We ran HSE on Mg on In's site with added H near the interface of amorphous HfO2 on amorphous In3GaZn2O8 (3.2 Å into the amorphous In3GaZn2O8 from interface 1) (remark: one site in one model; shallow levels aren't counted) and found that its stable charge state at the VBM of amorphous In3GaZn2O8 is 2 e and its q(E_F = E_CBM), a-In3GaZn2O8 is 0.00 e.

When O vacancy decorated with 2 H atoms near the amorphous Al2O3/amorphous In3GaZn2O8 interface (6.7 Å into the amorphous In3GaZn2O8 from interface 2) is calculated with HISS (remark: one site in one model; shallow levels aren't counted; the passivant doesn't stay bonded at the defect; the defect moves or rebonds away from this site), the stable charge state at the VBM of amorphous In3GaZn2O8 is 4 e and the q(E_F = E_CBM), a-In3GaZn2O8 is 2 e.